Simulation summary

- TiCl4 (titanium chloride) (P2/c), keeping the HfCl4 lattice: rev-vdW-DF2 hole mass (harmonic mean over directions) 2.644 m_e
- LiF (lithium fluoride) (Fm-3m), uniaxially strained by +1.6% along [001], zero transverse strain: DFT-LDA (remark: doubtful) hole mass (harmonic mean over directions) 2.361 m_e
- ordered In0.25Ga0.75P (R3m): DFT (PBE) hole mass (harmonic mean over directions) 0.204 m_e
- CdZn2Se3 (cadmium zinc selenide) (P3m1), ε_[11-20] = +1.5%, uniaxial: DFT-LDA hole mass (harmonic mean over directions) 0.195 m_e
- YInGa2N4 (yttrium indium gallium nitride) (Cm): WC hole mass (harmonic mean over directions) 0.585 m_e
- Li6NBr3 (I4/m), uniaxially strained by -4.5% along [100], zero transverse strain: DFT (PBE) (remark: doubtful) hole mass (harmonic mean over directions) 2.193 m_e
- cubic K2SnCl6: DFT (r2SCAN) (remark: doubtful) hole mass (harmonic mean over directions) 1.489 m_e
- ZnCdSn4O6 (zinc cadmium tin oxide) (Cm), biaxially strained by -0.75% in the (010) plane: DFT (PBE) hole mass (harmonic mean over directions) 1.525 m_e, energy relative to the unstrained cell 0.792 meV/atom, mean in-plane stress, positive in tension -0.831 GPa
- BeY2As2Te (P-6m2), keeping the BeLa2As2Te lattice: DFT (r2SCAN) hole mass (harmonic mean over directions) 0.381 m_e
- monoclinic WO3 (P2_1/c), ε_[010] = -2%, uniaxial: DFT (PBEsol) (remark: doubtful) hole mass (harmonic mean over directions) 1.829 m_e
- KAg2TaS4 (potassium silver tantalum sulfide) (I-42m): DFT-LDA (remark: doubtful) hole mass (harmonic mean over directions) 1.060 m_e
- Pb6CdSe7 (R-3m): DFT (r2SCAN) hole mass (harmonic mean over directions) 0.165 m_e
- LiScBi2O7 (C2): DFT (r2SCAN) (remark: doubtful) hole mass (harmonic mean over directions) 2.395 m_e
- HfPtS4 (hafnium platinum sulfide) (P2/m): PBE+rVV10L hole mass (harmonic mean over directions) 0.576 m_e
- NaCa4AsO3 (P-6m2): DFT (PBE) hole mass (harmonic mean over directions) 2.411 m_e
- BiSb5Se3Te6, freestanding sheet, uniaxial ε = +0.75% along the shortest lattice translation: DFT (PBEsol) hole mass (harmonic mean over directions) 0.399 m_e, energy relative to the unstrained cell 0.331 meV/atom, uniaxial stress, positive in tension 0.476 N/m